DFT results

## BiCuS2 (11-20) surface (space group R-3m, No. 166), 8.3-Å-thick slab
rVV10 results
ionization potential (IP): 5.17 eV

## Cu4Pt5W (110) surface (space group P4/mmm, No. 123), 7.8-Å-thick slab
HISS results
calculated electronic band gap: 0.00 eV

## OsCs2Cl6 (space group Fm-3m, No. 225), neutral vacancy on the chlorine sublattice (VCl), pure-element reservoirs, 36-atom supercell
PET-OMat-S (machine-learned potential) results
E_form: 2.42 eV

## β-FeLiPO4
HSE06 results
remark: doubtful
calculated widest band gap in the vicinity of the Fermi level: 3.307 eV